a-Ga-Zn-O (cation ratio Ga:Zn = 5:1), H atom (of a hydroxyl; nearest O at 0.967 and 2.47 Å; its O has Ga at 2.02 Å (which has 5 O), Ga at 2.04 Å (5 O)) at interstitial H (charge -1; as a hydroxyl; nearest metals Ga at 2.4 Å, Ga at 2.5 Å, Ga at 2.9 Å, Ga at 3.0 Å and Ga at 3.2 Å) by r2SCAN (remark: such values missed their lab check, which had only other elements; a learned potential made the glass; metals trap two of the electrons; includes a lasting rearrangement of the glass) → C_Q (e²qQ/h) of ²H 0.299 MHz, η (EFG) 0.02
a-Ga-Zn-O (cation ratio Ga:Zn = 1:2), O atom (bonded to 1 Ga and 3 Zn; 3.99 Å from the defect) at an O vacancy (charge 0; the missing O was bonded to 3 Ga; nearest metals Ga at 1.4 Å, Ga at 1.7 Å, Ga at 2.4 Å, Zn at 3.4 Å and Zn at 3.7 Å) by HSE06 on r²SCAN geometries (remark: such values missed their lab check; a learned potential made the glass; includes a lasting rearrangement of the glass) → ¹⁷O C_Q -3.19 MHz
β-Si3N4(0001) with 6.0 NH2/nm² and 6.0 NH/nm², band of the antisymmetric Si-N stretch of N bonded to Hf and two Si (one mode per cell) at the reacting site before the step N-H* + N-HfCl3* → (N)2HfCl2* + HCl (earlier: HfCl4 binds at N-H and loses Cl as HCl), cell area 1.5 nm² by r²SCAN+rVV10 (remark: not checked against measurements) → integrated IR absorption intensity per cell, polarised along the surface normal 60 km/mol
F-terminated α-Al2O3(0001) (10.2 F/nm²), reaction Al(NMe3)* + NMe3(g) → Al(NMe3)2* at a top Al atom (originally bonded to 3 F and 3 O), for a reconstructed variant of the surface, lateral cell area 1.37 nm² by HSE06-D3(BJ)//r²SCAN+rVV10 (remark: not checked against measurements; a state may be metastable; the surface has many rebuilt forms, and lower ones may exist) → ΔE of ligand uptake -0.33 eV
adsorbed SiHI3 on the Mo–Si-terminated t-MoSi2(110) surface (t = tetragonal) by rev-vdW-DF2 (remark: this method missed its lab check on binding energies; some starts fell apart, so it may be short-lived) → free energy of adsorption with harmonic vibrational contributions at 200 °C and 10 Pa -1.70 eV, free energy of adsorption with harmonic vibrational contributions at 300 °C and 10 Pa -1.42 eV, free energy of adsorption with harmonic vibrational contributions at 400 °C and 10 Pa -1.15 eV
amorphous In-Ga-Zn oxide (In:Ga:Zn = 1:1:2), O atom (bonded to 2 In and 1 Ga at 1.84 to 2.13 Å), defect-free, quenched sample 7 by LAK on r²SCAN geometries (remark: such values missed their lab check; a learned potential made the glass) → ¹⁷O C_Q 4.66 MHz
SiCl4 adsorbed on Ni-terminated δ-Ni2Si(100) (axes b < a < c) precovered with 7.6 O per nm², 1.05 nm² cell by r²SCAN+rVV10//rev-vdW-DF2 (remark: the same calculation in rev-vdW-DF2 missed its lab check on clean surfaces; the surface itself rearranges; the layer rearranges into a lower form than its reference; may include a further rebuilding of the surface) → E_ads (negative if bound) -0.97 eV, change in adsorbate binding energy from the clean surface (positive = weakened, negative = strengthened) 0.17 eV
monoclinic ZrO2 (P21/c), Mg_{Zr}–N_{O} pair, charge state +2, total spin 1/2, O site with CN = 3 (avg. O–Zr 2.09 Å), point group ≈ C1 by r²SCAN on HSE06 geometries → combined contribution of all magnesium atoms to the net spin magnetisation 0.02 electrons, combined contribution of all nitrogen atoms to the net spin magnetisation 0.54 electrons, combined contribution of all oxygen atoms to the net spin magnetisation 0.38 electrons, combined contribution of all zirconium atoms to the net spin magnetisation 0.06 electrons
amorphous phase of WO3, reaction W-O + H2 → W-H + H-O of one molecule with one W-O bond, site-averaged over 3 representative bonds by r²SCAN+rVV10 (remark: this method missed its lab check on reaction energies; a learned potential made the glass; its cells are open ones, with large voids; the search is unsure in glasses with a metal; reducing the cations instead may be far more favourable; at some sites the attacked bond doesn't fully break) → net reaction energy E_rxn (reference: molecule in vacuum and empty glass matrix, negative values favorable) 0.77 eV
rutile SnO2 (P42/mnm), Zn_{Sn}–H_{i} pair, charge 0, spin 1/2, about C1 symmetry, nucleus: Sn with 6 O at 1.99 to 2.16 Å, 2.16 Å from the atom with the most spin by PBEsol on HSE06 geometries → ∫(ρ↑ − ρ↓) dV over the atom's Voronoi cell -0.006 electrons
borophosphosilicate glass (Si28B6P4O75, B:P:Si = 3:2:14), reaction B-O + H2S → B-SH + H-O of one molecule with one B-O bond, at a single typical bond 1.36 Å long, where the attacked boron has 3 B–O bonds and the leaving oxygen has 1 O–B and 1 O–Si bonds 137° apart by PBE0-D3(BJ) on r²SCAN+rVV10 geometries (remark: the same calculation in r2SCAN+rVV10 missed its lab check on reaction energies; the glass is a bond-switching model; the attacked bond doesn't fully break) → net reaction energy E_rxn (reference: molecule in vacuum and empty glass matrix, negative values favorable) 0.85 eV
4H-SiC, substitutional fluorine impurity at the carbon site neighboring a substitutional vanadium impurity at the silicon site, 4H polytype, charge +1, spin 3/2, on the hexagonal site of C and the quasi-cubic site of Si, about C1 symmetry, nucleus: Si with 4 C at 1.85 to 1.89 Å, 3.16 Å from the atom with the most spin by HSE06 (remark: this charge is never the stable one; a state with opposed spins is lower; the ground state is unsure) → ∫(ρ↑ − ρ↓) dV over the atom's Voronoi cell 0.012 electrons, s contribution to the site's PAW-sphere spin magnetisation 0.003 electrons, integrated p spin density inside the atomic PAW sphere 0.005 electrons, atomic d spin population ρ_d (PAW sphere) 0.001 electrons
wurtzite AlN (P63mc), B_{Al}–C_{N} pair, charge 0, spin 1/2, about C1 symmetry, nucleus: N with 1 B at 1.66 Å and 3 Al at 1.91 to 1.92 Å, 2.66 Å from the atom with the most spin by r²SCAN on HSE06 geometries (remark: in a test radical the isotropic part was over 25% off the all-electron value) → isotropic part of the nitrogen-14 hyperfine tensor 8.40 MHz, ¹⁴N anisotropic hyperfine constant b (A∥ = a + 2b) 2.19 MHz
a-In-Zn-O (cation ratio In:Zn = 2:1), O atom (bonded to 2 In and 2 Zn at 2.01 to 2.38 Å), defect-free quenched configuration #7 by LAK on r²SCAN geometries (remark: such values missed their lab check; a learned potential made the glass) → ¹⁷O C_Q 2.98 MHz
amorphous InGaZnO_x (In/Ga/Zn molar ratio 5/1/6), Ga atom (bonded to 4 O at 1.82 to 1.88 Å), defect-free quenched configuration #6 by r²SCAN with semicore states (remark: such values missed their lab check; a learned potential made the glass) → ⁷¹Ga quadrupole coupling constant (C_Q) -10.1 MHz
decomposition of SiH2I2* to SiH2I* + I* on Ni/Si-terminated NiSi(111) preloaded with 1.9 (EtCp)/nm², surface cell area 1.54 nm² by harmonic transition-state theory on rev-vdW-DF2 (remark: this method missed its lab check on clean surfaces' barriers) → log10 k_fwd (s⁻¹) at 200 °C 11.7, log10 k_fwd (s⁻¹) at 300 °C 11.8, log10 k_fwd (s⁻¹) at 400 °C 11.9, log10 of the reverse rate coefficient in s⁻¹ per surface site at 300 °C, for unit coverages of the reacting species 0.8, log10 γ (reaction probability per gas-phase collision with the surface, no blocking by the layer, 300 °C) 0.0
Ir (Fm-3m), kink in a ledge lying along [011] on the (100) surface plane, unreconstructed, from vicinal (29 -5 3), kink spacing 10.8 Å, terrace width 9.8 Å, averaged over Ir atoms with coordination number 8 (cutoff 3.25 Å) by PBEsol → z − z_bulk (z along the outward normal of the vicinal surface) -0.10 Å, mean signed deviation of bond lengths from their bulk values -1.5 %, mean energy of the filled d states (E_F set to zero) -2.98 eV
HfO2/SiO2/Si0.75Ge0.25(001) (channel strained to Si), O atom (bonded to 2 Si at 1.63 to 1.65 Å with an angle of 137°; 2.5 Å from the defect's centre; at the Si0.75Ge0.25/SiO2 interface at the channel's lower face) at interstitial H (charge -1; 1.3 Å into the amorphous SiO2 from the Si0.75Ge0.25/SiO2 interface at the channel's lower face) in a stack by r²SCAN ΔSCF on HSE06 geometries (remark: atoms' shifts narrowly missed their lab check; one small model of the interface; the alloy is an ordered stand-in) → XPS binding-energy shift of O 1s from the same atom's defect-free value -0.44 eV
Mo(C6H6)2 adsorbed on Mo(110) precovered with 9.1 CO per nm², 1.75 nm² cell by rev-vdW-DF2 (remark: the program warned about an electronic state) → net adsorbate charge (Bader partitioning of the electron density) 0.15 e, adsorption-induced work function change -1.47 eV, top harmonic vibrational frequency of the adsorbed species 3128 cm⁻¹
the reactant complex of the gas-phase protolysis TiCl4 + CH3SH → Ti(CH3S)Cl3 + HCl, singlet by PW6B95-D3(BJ)//ωB97X-D3(BJ) (remark: not checked against measurements) → relative enthalpy ΔH at 298 K (isolated reactants taken as zero) -33.6 kJ mol⁻¹
Nb2N (P-31m), vacancy-mediated potassium diffusion, substitutional on the Nb site, paired with V_Nb by PBEsol on r²SCAN geometries (remark: the same calculation in r2SCAN missed its lab check) → activation energy for diffusion with a frozen-in vacancy concentration 3.00 eV
amorphous In-Ga oxide (In:Ga = 1:2), O atom (neighbours Ga at 1.86 Å (which has 4 O), Ga at 1.96 Å (5 O), Ga at 2.17 Å (5 O), In at 2.28 Å (7 O)), defect-free, quenched sample 1, 1 eV broadening, energy scale calibrated to ZnO's measured peak by r²SCAN with half a core hole (remark: not checked against measurements; a learned potential made the glass) → O K-edge XANES peak height (absolute cross section, peak 1 of 4) 1.08 Mb, cross section at the 2nd of 4 maxima in the O K-edge NEXAFS 1.06 Mb, photoabsorption cross-section σ at the 3rd of 4 O K-edge peaks 1.00 Mb, photoabsorption cross-section σ at O K-edge peak 4 of 4 0.60 Mb
an extra Pd atom in amorphous WN, relaxed from the largest voids, mean over sites by PBEsol on r²SCAN geometries (remark: not checked against measurements; a learned potential made the glass; an estimate, as the glass settled further at some sites; the glass settled further at some sites) → insertion energy relative to bulk Pd 0.61 eV
ordered Hf0.5Zr0.5O2 (Pc), La_{Zr}–La_{Zr} pair, polar orthorhombic phase, Hf and Zr in alternate (001) planes, charge -1, spin 1/2, about C1 symmetry, nucleus: O with 2 Hf at 2.08 to 2.13 Å and 2 La at 2.30 to 2.39 Å, 4.59 Å from the atom with the most spin by DD-PBE0 on HSE06 geometries (remark: this charge is never the stable one) → ¹⁷O isotropic hyperfine coupling constant -4.53 MHz, anisotropic ¹⁷O hyperfine coupling constant b (A∥ = a + 2b) -3.35 MHz, C_Q(¹⁷O) -1.96 MHz, ∫(ρ↑ − ρ↓) dV over the atom's Voronoi cell 0.019 electrons